Within rMS-RPBEl, Li6SbAs (P4/nmm) (2 + 2 superlattice) is found to have a hole mass (harmonic mean over directions) of 0.328 m_e. Within DFT (r2SCAN), Ag₂K₂SeTe (P6̄m2, hexagonal) (remark: doubtful: the gap is so narrow that the bands may be inverted) is found to have a hole mass (harmonic mean over directions) of 0.176 m_e. ZnSb₂S (R3m, rhombohedral) was studied in r2SCAN+D3(BJ), where its hole mass (harmonic mean over directions) equals 0.253 m_e. Within AM05, YbNa₂Cl₄ (I4/mmm, tetragonal) (remark: 4f levels left out) is found to have a hole mass (harmonic mean over directions) of 2.229 m_e. Within DFT (PBEsol), Ag₄HF₃ (Pm3̄m, cubic) is found to have a hole mass (harmonic mean over directions) of 0.474 m_e, an elastic constant C11 of 110.4 GPa, an elastic constant C12 of 64.60 GPa and an elastic constant C44 of -4.41 GPa. Al2Si2O7 (C2/m) was studied in r2SCAN-L (remark: doubtful), where its hole mass (harmonic mean over directions) equals 2.044 m_e. HgNa₂SiS₄ (I4̄2m, tetragonal) was studied in DFT (r2SCAN), where its hole mass (harmonic mean over directions) equals 1.334 m_e. AgYNa₂I₅Br (P1, triclinic) was studied in DFT (PBEsol) (remark: doubtful), where its hole mass (harmonic mean over directions) equals 0.759 m_e.